Simulation summary

Calculations on Co3GaB in Pm-3m with r²SCAN yield a shear modulus of 101 GPa and a Young modulus of 259 GPa.

Calculations on orthorhombic Lu$_2$O$_2$Te in Amm2, No. 38 with GGA-PBEsol yield a theoretical smallest direct gap of 1.79 eV.